First-principles data

rev-vdW-DF2 run on atom of hydrogen bound to the silicon-terminated (110) face of Mo3Si already covered with 3.7 N(CH3)2 units per square nanometer, supercell area of 1.35 nm² (remark: the search may have missed a lower arrangement of the layer) finished: closest H(ads)–Mo(surf) contact = 1.90 Å